r²SCAN run on gallium nitride (GaN), substitutional arsenic impurity at the gallium site (remark: this charge state isn't settled) finished: Bader charge of the As atom (defect charge +2) = 2.23 e, Bader charge of the As atom (defect charge 0) = 1.33 e
r²SCAN run on h-BN [P6_3/mmc, #194], hydrogen in an interstitial position, -1 charge state, lattice parameters fixed at experimental values finished: Bader charge of B (one atom 1.2 Å from the defect's centre) = 2.14 e, Bader charge of N (mean over 4 atoms 2.2 Å from the defect's centre) = -2.21 e, Bader charge of B (mean over 3 atoms 2.5 Å from the defect's centre) = 2.22 e, Bader charge of B (mean over 6 atoms 3.0 Å from the defect's centre) = 2.21 e, Bader charge of N (one atom 3.2 Å from the defect's centre) = -2.22 e
r²SCAN+rVV10 run on Sn-doped antipolar orthorhombic Pbca Hf0.5Zr0.5O2 with 12.5% of the cation sites occupied by Sn, stress-free, Hf14Zr14Sn4O64 SQS supercell, one configuration (remark: not checked against measurements) finished: shortest edge of the pseudocubic cell = 5.010 Å, middle edge of the pseudocubic cell = 5.063 Å, longest edge of the pseudocubic cell = 5.232 Å
HSE06 ΔSCF on r²SCAN+rVV10 geometries run on hydroxylated α-Al2O3(0001), with 15.3 bridging OH per nm², N atom (in C6H17HfN2O; bonded to 2 C and Hf; one of 2 alike) of the adsorbed product of the step O-Hf(NEtMe)3* + H2O → O-Hf(NEtMe)2(OH)* + HNEtMe (earlier: Hf(NEtMe)4 binds at O-H and loses NEtMe as HNEtMe), coverage 0.73 per nm² (remark: not checked against measurements; the product may have lower forms) finished: core-level N 1s binding-energy shift (relative to N bonded to 2 C and Hf in gaseous Hf(NEtMe)4) = -1.40 eV
RPBE run on oxygen solute at the Σ7 CSL symmetric tilt boundary (321)[-111] in fcc rhodium, area per solute atom of 0.81 nm² (remark: only its sign in r2SCAN was checked against measurements) finished: Rice-Wang change in the work of separation per solute atom (negative if embrittling) (solute at its most stable site on either fracture surface) = -2.41 eV
HSE06 run on orthorhombic hafnium zirconium oxide (HfZrO4) [Cmmm, #65], aluminum in an interstitial position (remark: this charge state isn't settled) finished: distance from the Al atom to its nearest neighbour, O (charge +3) = 1.80 Å, distance from the Al atom to its nearest neighbour, O (charge +2) = 1.80 Å, distance from the Al atom to its nearest neighbour, O (charge 0) = 1.78 Å
r²SCAN+rVV10 run on polar orthorhombic (Pca21) ZrO2 with Gd on 6.25% of the cation sites, Ge on 3.12% of the cation sites and compensating vacancies on 1.56% of the O sites, stress-free, one quasi-random Zr29Gd2GeO63 cell, uniform polarization reversal through the tetragonal structure (remark: not checked against measurements; probably an upper bound) finished: switching barrier = 29.5 meV per formula unit
HSE06 ΔSCF on r²SCAN+rVV10 geometries run on bare amorphous InGaZnO4 substrate, surface Ga atom (bonded to 3 O, and to C of the adsorbate; 1.2 Å below the adsorbate-free surface's top heavy atom) beside intact adsorbed CF2, surface coverage 0.86 nm⁻² (remark: its lab check passed, but had no case like this; one small patch, and a learned potential made the glass; at best metastable, as a reacted form is lower; a bond of the surface opens) finished: core-level Ga 2p3/2 binding-energy shift (relative to the substrate's own line) = 0.31 eV
rev-vdW-DF2 run on reaction Co(CO)* → Co* + CO* on Si-terminated CoSi2(111) precovered with 2.7 Co per nm², 1.12 nm² of surface per periodic cell (remark: this method puts whole depositions too far uphill; the program warned about an electronic state) finished: reaction energy (each species adsorbed separately) = -0.10 eV
r²SCAN on r²SCAN+rVV10 geometries run on slab model of the orthorhombic Pca21 HfO2 (001) surface (free-standing, 6 cation layers), polar axis ∥ c, per 1×2 cell of 52 Å²: 2 OH⁻ on the positive face, 2 H⁺ on the negative face, 2 Dy-for-Hf substitutions, 1 O vacancy, with Dy in the surface cation layer at the negative end of the polarization (remark: not checked against measurements; sensitive to the arrangement of H) finished: change on doping in the vacuum-level step (polarization's positive face minus polarization's negative face) = -0.10 eV
r²SCAN run on cubic Au [Fm-3m, #225], Ti substituting for Au at the (111) coherent twin boundary finished: Bader charge of Ti (on the site nearest the fault plane) = 1.60 e, distance from Ti to its nearest atom (on the site nearest the fault plane) = 2.868 Å, Bader charge of Ti (far from the fault) = 1.60 e, distance from Ti to its nearest atom (far from the fault) = 2.87 Å, relaxation volume (far from the fault) = -1.4 Å³
optB88-vdW//r²SCAN+rVV10 run on Si(100)-(2×1), with one H on each dimer atom, reaction Si-H* + RuCp2 → Si-Ru(C5H5)* + CpH (RuCp2 = bis(cyclopentadienyl)ruthenium), 1.18 nm² cell (remark: not checked against measurements) finished: reaction energy (from the separated reactants to the adsorbed products) = 0.91 eV, reaction energy (from the separated reactants to the separated products) = 1.63 eV, desorption energy of the gaseous product = 0.72 eV
r²SCAN+rVV10 run on free-standing HfO2(111) (rhombohedral R3 parent phase, thickness of 5 cation layers), indexed using lattice constants 5.1 × 5.1 × 5.1 Å, uncoated, each face named for its polarity prior to relaxation (remark: not checked against measurements; the film left that phase as it relaxed, and what it became depends on the search) finished: effective coordination number in cation layer 1 (counted from the polarization's positive face) = 5.7, effective coordination number in cation layer 2 (counted from the polarization's positive face) = 6.7, effective coordination number in cation layer 3 (counted from the polarization's positive face) = 6.6, effective coordination number in cation layer 4 (counted from the polarization's positive face) = 6.7, effective coordination number in cation layer 5 (counted from the polarization's positive face) = 5.7
HISS run on O vacancy near the (11-20)-oriented 4H-SiC/SiO2 interface, 3.0 Å from interface 2 in a-SiO2, coordinated by 2 Si (remark: one site in one model; a metastable level in HSE06; the same calculation in HSE06 missed its lab check) finished: transition level above valence band of 4H-SiC (+2/+1) = 1.05 eV
r²SCAN+rVV10//rev-vdW-DF2 run on Ir(EtCp)(chd) adsorbed on Ir(111), chd: 1,3-cyclohexadiene (remark: the same calculation in rev-vdW-DF2 missed its lab check on binding energies) finished: harmonic free energy of adsorption at 10 Pa (200 °C) = -0.30 eV, harmonic free energy of adsorption at 10 Pa (300 °C) = 0.00 eV, harmonic free energy of adsorption at 10 Pa (400 °C) = 0.30 eV
r²SCAN-D4//PBE0-D3(BJ) run on gas-phase reaction SiMe2(NMe2)2 → SiHMe2(NMe2) + MeN=CH2 (remark: not checked against measurements) finished: activation enthalpy at 298 K (one step) = 306.9 kJ/mol
r²SCAN run on In-Ga-Zn oxide (amorphous, 1:1:2 metal atomic ratio), Ga atom (bonded to 6 O; 3.80 Å from the defect) at interstitial H (charge +1; as a hydroxyl; nearest metals Zn at 2.2 Å, Zn at 2.5 Å, In at 2.6 Å, In at 2.8 Å and In at 2.8 Å) (remark: such values missed their lab check; a learned potential made the glass) finished: quadrupole coupling C_Q of ⁷¹Ga = -12.0 MHz, field-gradient asymmetry η = 0.87
HSE06 on r²SCAN geometries run on In-Ga-Zn oxide (amorphous, 10:1:1 metal atomic ratio), O atom (bonded to 3 In and 1 Ga at 1.89 to 2.31 Å), undefected host, quenched structure no. 3 (remark: such values missed their lab check; a learned potential made the glass; the sign means little, as η is near 1) finished: quadrupole coupling C_Q of ¹⁷O = 2.22 MHz
harmonic transition-state theory on rev-vdW-DF2 run on the reaction HCO* → CH* + O* on Al-terminated γ-TiAl(110) (remark: this method missed its lab check on barriers) finished: log10 of the forward rate constant in s⁻¹ (200 °C) = 10.8, log10 of the forward rate constant in s⁻¹ (300 °C) = 11.2, log10 of the forward rate constant in s⁻¹ (400 °C) = 11.5, log10 of the backward rate constant in s⁻¹ (300 °C, per site at unit coverages) = -8.2
harmonic transition-state theory on r²SCAN+rVV10//rev-vdW-DF2 run on reaction Ti(CH3CH(CH3)O)3(NH3)* → Ti(CH3CH(CH3)O)2(NH3)* + CH3CH(CH3)O* on N/Ti-terminated TiN(100) (remark: the same calculation in rev-vdW-DF2 missed its lab check on barriers) finished: log10 of the forward rate constant in s⁻¹ (200 °C) = -1.1, log10 of the forward rate constant in s⁻¹ (300 °C) = 1.4, log10 of the forward rate constant in s⁻¹ (400 °C) = 3.1, log10 of the backward rate constant in s⁻¹ (300 °C, per site at unit coverages) = 7.9
HSE06 (partly with r²SCAN force constants) + T-matrix and Boltzmann transport run on monoclinic ZrO2 [P2_1/c, #14], substitutional fluorine impurity at the oxygen site, O_3c site, defect charge +1, N_def = 1×10²⁰ cm⁻³, scattering by carriers omitted, BTE-RTA, 300 K (remark: the same calculation in r2SCAN missed its lab check on dopants that give free carriers; the defect's scattering is probably a little low; the host's anharmonic force constants fit less well than usual) finished: phonon frequency (below which 50% of the heat is carried) = 2.8 THz, phonon mean free path (below which 50% of the heat is carried) = 32 nm
HSE06 on r²SCAN+rVV10 geometries run on antipolar orthorhombic (Pbca) HfO2 with Sr on 3.12% of the cation sites and compensating vacancies on 1.56% of the O sites, clamped to the polar phase's (111) plane at -1% biaxial strain, in its own lowest orientation, one quasi-random Hf31SrO63 cell (remark: not checked against measurements) finished: energy relative to the polar Pca21 film = -19.1 meV per formula unit
PBE0-D3(BJ) run on gaseous [CuBr]2 finished: Cu-Br distance (centre to ligand) = 2.352 Å, intrinsic atomic orbital charge on the central Cu = 0.56 e, Bader charge on the central Cu = 0.50 e, distance between the two central atoms = 2.370 Å
ωB97M-V/SMD//B3LYP-D4 with 12 explicit outer waters run on [Cd(C2H2N3)(H2O)5]⁺(aq), octahedral, singlet, ligand bound by 1 ring N; ligand, in any protonation state: 1,2,4-triazole finished: total intrinsic atomic orbital charge on the outer waters = 0.29 e